compound & symmetry & system & method & remark & result \\
\hline
amorphous Si2N2O & - & reaction Si-O + NH3 → Si-NH2 + H-O of one molecule with one Si-O bond, at one 1.64 Å bond picked as typical, with the attacked Si bonded to 1 O and 3 N, and the leaving O to 2 Si at an angle of 114° to the bond & r²SCAN+rVV10 & not checked against measurements; a learned potential made the glass; other bonds change too & pre-reaction complex (PRC) formation energy from the free gas molecule and the empty glass host 0.35 eV \\
interstitial Ga in amorphous Al$_2$O$_3$ & - & total charge +3, E$_F$ halfway between the band edges, sample mean over cells with the metal at each cell's lowest-energy site & r²SCAN & not checked against measurements; a learned potential made the glass & solution energy referenced to bulk Ga 1.62 eV; insertion energy relative to an isolated Ga atom -1.21 eV \\
Pt cluster with 4 atoms on Ti(0001) & - & most favorable adsorption geometry found, cluster unreacted with the surface & RPBE & the same calculation in r2SCAN+rVV10 missed its lab check; a larger cell may hold a lower, longer shape; the slab's magnetism may be an artefact & energy released per atom when isolated adatoms aggregate into the cluster (positive if exothermic) -0.10 eV; E_(N−1) + E$_1$ − E$_N$ (adsorbed clusters and isolated adatom) -0.24 eV; formation energy per atom relative to the bulk metal -1.64 eV; cohesive energy per atom of the adsorbed cluster, including its bonding to the surface, vs. free atoms (positive = bound) 6.47 eV; fragmentation energy, N → 2 + 2 atoms, both fragments adsorbed -0.18 eV \\
breakdown of COOH already adsorbed on iridium (111) into CO* and OH* & - & - & optB88-vdW//rev-vdW-DF2 & not checked against measurements & energy change of the surface reaction, each species adsorbed on its own -0.30 eV \\
an O vacancy with added F near the interface of amorphous SiO2 on amorphous InGaZnO4 & - & 1.2 Å into the amorphous InGaZnO4 from interface 2 & r²SCAN & one site in one model; shallow levels aren't counted & lowest-formation-energy charge state across the whole amorphous InGaZnO$_4$ band gap 1 e \\
gaseous IrCl2(NH2) & - & name: amidodichloroiridium & binary-encounter-Bethe (BEB) theory on Hartree-Fock orbitals with an ωB97M-V threshold & not checked against measurements; Hartree-Fock's electronic state may differ from DFT's & total electron ionization cross section at 70 eV 14.1 Å²; total electron ionization cross section at 100 eV 13.7 Å²; total electron ionization cross section at 200 eV 11.0 Å²; total electron ionization cross section at 500 eV 6.48 Å²; total electron ionization cross section at 1000 eV 3.93 Å² \\
the reaction NH* + O* → OH* + N* on Al/Ni-terminated NiAl(110) & - & - & RPBE//rev-vdW-DF2 & - & activation energy E$_a$ (reference: reactants adsorbed separately) 1.62 eV \\
amorphous Al2O3 with 7.2 OH per nm² & - & reaction [C4H9O3P]H* + MoOCl4 → [C4H9O3P]MoOCl3* + HCl at a full inhibitor layer of butylphosphonic acid (bound by BuPO3H2 + OH* → PC4H10O3* + H2O; 5.4 per nm²), 1.11 nm² cell & r²SCAN+rVV10 & not checked against measurements; a chelated product may be lower; one patch of a glass that a learned potential made; other bonds change too; the reference layer relaxed to a lower form; the slab has a lower form & energy of the separated products relative to the separated reactants 0.96 eV \\
gaseous IrO(OH)2⁺ & - & singlet, cation of: dihydroxooxoiridium & B2GP-PLYP-D3(BJ)//ωB97X-D3(BJ) & - & ΔE(singlet → triplet) excluding zero-point energy 0.81 eV \\
reaction Mo((CH3)3CN)2(N(CH3)2)2* → Mo((CH3)3CN)(N(CH3)2)2* + (CH3)3CN* on Mo(110) precovered with 4.6 O per nm² & - & supercell area of 1.75 nm² & optB88-vdW//rev-vdW-DF2 & the same calculation in rev-vdW-DF2 missed its lab check on clean surfaces' barriers & E$_a$ from the adsorbed reactant 0.45 eV; energy of the activated complex relative to the reactant in the gas phase -3.73 eV; change in apparent activation energy relative to the clean surface, both measured from the gas phase 0.52 eV \\
bare (100) face of MgO & - & Zr atom (bonded to 3 N and 5 C, and to O of the surface) of intact adsorbed ZrCp(NMe2)3, adsorption density 0.71 nm⁻² & HSE06 ΔSCF on r²SCAN+rVV10 geometries & its lab check passed, but had no case like this; its calibration, in a metal, may not carry over; a bond of the surface opens; less sure for a transition metal in a compound & E$_B$(Zr 3d5/2) (adsorbate-free surface E$_{vac}$ = 0, calibrated to one experimental line) 185.58 eV \\
AlN(10-10) fully covered with Al–NH$_2$ and N–H groups (one adsorbate per top-layer Al or N) & - & band of the antisymmetric N-H stretch of weakly hydrogen-bonded NH2 bonded to Al (6 modes per cell) at the reacting site before the step N-H* + MoO2Cl2 → N-MoO2Cl* + HCl, 0.9 nm² surface cell & PBEsol & not checked against measurements; rough, from few k-points & I$_{IR}$ per cell (in-plane, x + y) 140 km/mol \\
gaseous Mo(O2CH)⁻ & - & septet, anion of: (formato)molybdenum & PBE0-D3(BJ)//ωB97X-D3(BJ) & a ground state's spin is unsure & electronic energy of the S = 2 state relative to the S = 3 state 0.26 eV \\
gaseous MoH2Cl & - & name: chlorodihydridomolybdenum & binary-encounter-Bethe (BEB) theory on Hartree-Fock orbitals with an ωB97M-V threshold & not checked against measurements; Hartree-Fock's electronic state may differ from DFT's & total electron ionization cross section at 70 eV 8.99 Å²; total electron ionization cross section at 100 eV 8.63 Å²; total electron ionization cross section at 200 eV 6.75 Å²; total electron ionization cross section at 500 eV 3.93 Å²; total electron ionization cross section at 1000 eV 2.37 Å² \\
wurtzite-type AlN with lanthanum substituted on 33.3% of the cation sites & - & (0001)-oriented film at 0% biaxial strain, single Al$_{32}$La$_{16}$N$_{48}$ special quasirandom structure & r²SCAN+rVV10 & - & crystal density 4.874 g/cc; effective frequency of polar phonons polarised perpendicular to c 404 cm^-1; effective polar phonon frequency parallel to c 383 cm^-1 \\
Σ59 (7-13)[11-2] symmetric tilt grain boundary in fluorite NiSi2 & - & - & LAK + Landauer transport & the same calculation in r2SCAN missed its lab check on pure metals' clean boundaries & RA product 4.55 fΩ m²; average probability of electron reflection 70.1 %; Landauer G/A 0.1540 ×10¹⁵ S/m² \\
amorphous In-Ga oxide (In:Ga = 1:2) & - & O atom (bonded to 1 In and 3 Ga; 3.11 Å from the defect) at an O vacancy holding one H (charge +1; as H on metal; the missing O was bonded to 1 In and 2 Ga; nearest metals Ga at 1.9 Å, Ga at 2.0 Å, In at 2.3 Å, In at 3.3 Å and Ga at 3.5 Å) & r²SCAN & such values missed their lab check; a learned potential made the glass & ¹⁷O quadrupolar coupling constant C_Q 1.90 MHz; asymmetry parameter η of the electric field gradient tensor 0.50 \\
gaseous LaH & - & name: lanthanum monohydride & ωB97M-V without VV10//ωB97X-D3(BJ) & not checked against measurements; spin-contaminated & mean static electronic polarisability 26.4 Å3 \\
gaseous Ru(tBu-dad) & - & name: (1,4-di-tert-butyl-1,4-diazabutadiene)ruthenium & ωB97M-V//ωB97X-D3(BJ) & a ground state's spin is unsure; spin-contaminated & contribution of nitrogen 2p atomic orbitals to the molecular orbital that loses an electron on vertical ionization 50 %; contribution of carbon 2p atomic orbitals to the molecular orbital that loses an electron on vertical ionization 33 %; contribution of ruthenium 4d atomic orbitals to the molecular orbital that loses an electron on vertical ionization 9 %; hole-orbital weight outside the occupied free-atom shells (vertical ionization) 6 %; RMS radius of the vertically ionized orbital 2.0 angstrom \\
Ge–H bond oxidation in Ge(GeH$_3$)F$_2$-H (germanium cluster model) by aqueous peracetic acid (PAA) & - & concerted oxidation with 3 additional explicit waters, etchant concentration 1 mol L⁻¹ & B3LYP-D4/C-PCM & this method missed its lab check; B3LYP-D4 and ωB97M-V disagree, so the saddle may be misplaced; ωB97M-V's barriers for Ge and SiGe are far above those from measured etch rates & free energy difference at 25 °C between the two points that fix the ωB97M-V barrier (upper minus lower) 91.3 kJ mol⁻¹ \\
In-Ga-Zn oxide (amorphous, 2:1:1 metal atomic ratio) & - & O atom (bonded to 2 In and 2 Zn; 2.44 Å from the defect) at an O vacancy holding two H (charge 0; as two H on metals; the missing O was bonded to 1 In, 1 Ga and 2 Zn; nearest metals In at 1.9 Å, Ga at 2.0 Å, Zn at 2.1 Å, Zn at 2.2 Å and Zn at 3.6 Å) & LAK on r²SCAN geometries & such values missed their lab check; a learned potential made the glass & ¹⁷O quadrupolar coupling constant C_Q -1.53 MHz \\
gaseous SiH2(thf)⁻ & - & doublet, in loosely held pieces, anion of: dihydrido(tetrahydrofuran)silicon & ωB97X-D3(BJ) & - & minimum interatomic separation between Si and H 1.549 angstrom; silicon–oxygen distance 5.127 angstrom \\
reaction Ti(N(CH3)2)2(NH2)Cl* → Ti(N(CH3)2)2(NH2)* + Cl* on N/Ti-terminated TiN(100) & - & - & RPBE//rev-vdW-DF2 & this method puts whole depositions too far uphill & energy change of the surface reaction, each species adsorbed on its own 0.68 eV \\
gas-phase reaction Zn(OEt)2 → Zn(OH)(OEt) + C2H4 & - & - & CCSD(T)//PBE0-D3(BJ) & not checked against measurements & ΔH$_{rxn}$ at 298 K 47.7 kJ mol⁻¹ \\
perovskite-type BaZrO$_3$ & - & (110) film at +2% biaxial strain, space group Ibam, pseudocubic axes a ≤ b & r²SCAN+rVV10 & this method missed its lab check; r2SCAN+rVV10 missed a lab check of how strain shifts anatase's soft mode & soft phonon frequency for polarization along a 91 cm^-1; soft-mode frequency along the b axis 91 cm^-1; ω$_{soft}$ (E ∥ c) 94 cm^-1; a-axis soft-mode contribution normalized to the a-axis ionic dielectric constant 0.34; relative contribution of the soft mode to the lattice dielectric constant along b 0.34; c-axis soft-mode contribution normalized to the c-axis ionic dielectric constant 0.69 \\
amorphous SiO2 with 4.1 OH per nm² & - & reaction O-H* + Hf(NEtMe)4 → O-Hf(NEtMe)3* + HNEtMe (Hf(NEtMe)4 = tetrakis(ethylmethylamido)hafnium) at a full inhibitor layer of bis(dimethylamino)dimethylsilane (bound by SiMe2(NMe2)2 + H* → SiC4H12N* + C2H7N; 2.1 per nm²), 1.45 nm² cell, gas at 10 Pa & transition-state theory on HSE06-D3(BJ)//r²SCAN+rVV10 & not checked against measurements; from a constrained structure, not a true saddle; one patch of a glass that a learned potential made; the slab has a lower form; with estimated vibrations & log10 of net reaction events per site per second at 150 °C, disregarding competing reactions -9.6; log10 of net reaction events per site per second at 250 °C, disregarding competing reactions -9.3; log10 of net reaction events per site per second at 350 °C, disregarding competing reactions -9.0 \\
amorphous In-Ga-Zn oxide (In:Ga:Zn = 2:3:1) & - & Ga atom (bonded to 4 O; to 5 O without the defect; 2.44 Å from the defect) at an O vacancy holding one H (charge +1; as H on metal; the missing O was bonded to 1 In and 2 Ga; nearest metals Ga at 2.0 Å, In at 2.0 Å, Ga at 2.4 Å, Ga at 3.5 Å and Zn at 3.5 Å) & r²SCAN & such values missed their lab check; a learned potential made the glass; the sign means little, as η is near 1 & ⁷¹Ga quadrupole coupling constant (C_Q) 13.5 MHz; asymmetry parameter η of the electric field gradient tensor 0.91 \\
clean cobalt (0001) surface & - & reaction aniline → C6H6N* + H* (by C-H scission), in-plane cell area 0.84 nm², pressure of the gas 10 Pa & transition-state theory on rev-vdW-DF2//r²SCAN+rVV10 & this method missed its lab check on sticking probabilities; assumes that the H is carried off; with estimated vibrations & log10 of net reaction events per site per second at 150 °C, disregarding competing reactions 3.7; log10 of net reaction events per site per second at 250 °C, disregarding competing reactions 4.4; log10 of net reaction events per site per second at 350 °C, disregarding competing reactions 4.3; log10 of net reaction events per site per second at 450 °C, disregarding competing reactions 4.3 \\
B2 PdCu & Pm-3m & r2SCAN structure & r²SCAN with spin–orbit coupling & - & areal ballistic conductance for transport normal to the (001) plane 0.805 ×10¹⁵ S/m²; areal ballistic conductance for transport normal to the (110) plane 0.703 ×10¹⁵ S/m²; areal ballistic conductance for transport normal to the (111) plane 0.740 ×10¹⁵ S/m² \\
rearranged form of amorphous Si3N4 with NH2 and NH & - & one impact of a neutral 5 eV H atom, incident along the normal, on a line that passes 1.12 Å from N 4.2 Å below the top and 0.41 Å from Si 5.2 Å below the top, slab at 0 K, depths below the host's highest atom, negative above it & r²SCAN molecular dynamics & the total energy wasn't well conserved; one trajectory, not a mean; a learned potential made the glass & change in potential energy ΔU at t = 55.4 fs 0.35 eV; change in potential energy ΔU at t = 96.7 fs 0.35 eV \\
bare C54-TiSi2(001) & - & In atom (in C2H6In; bonded to 2 C, and to 2 Si and 2 Ti of the surface) of reacted InMe3 (split into C2H6In (on Si and Ti) and CH3 (on Si)), coverage 0.64 per nm² & r²SCAN ΔSCF on r²SCAN+rVV10 geometries & not checked against measurements; the thin slab distorts; the surface is metastable, as it has a lower form; other products may be lower & core-level In 3d5/2 binding-energy shift (relative to In bonded to 3 C in gaseous InMe3, after adding the adsorbate-free surface's work function) -2.60 eV; initial-state part of the In 3d5/2 shift (relative to In bonded to 3 C in gaseous InMe3, after adding the adsorbate-free surface's work function) 0.41 eV; final-state (screening) part of the In 3d5/2 shift (relative to In bonded to 3 C in gaseous InMe3, after adding the adsorbate-free surface's work function) -3.01 eV \\
In-Ga-Zn oxide (amorphous, 1:3:6 metal atomic ratio) & - & Zn atom (bonded to 3 O and 1 H; to 4 O without the defect; 1.72 Å from the defect) at an O vacancy holding two H (charge 0; as two H on metals; the missing O was bonded to 1 Ga and 3 Zn; nearest metals Zn at 2.0 Å, Zn at 2.1 Å, Ga at 2.6 Å, Zn at 2.8 Å and Zn at 3.3 Å) & r²SCAN & such values missed their lab check; a learned potential made the glass & zinc-67 quadrupolar coupling C_Q -19.7 MHz; asymmetry parameter η of the electric field gradient tensor 0.52 \\